DFT results

When the (N_P + Si_Ga) complex in zinc-blende gallium phosphide (most stable configuration of each charge state) is calculated with hybrid DFT (HSE06) (remark: the pair may not be bound; a charge isn't stable at this strain; not checked against measurements), the transition level above the valence band top at +1% strain under uniaxial stress along [110] in the most favourable orientation (+1/0) is 1.714 eV.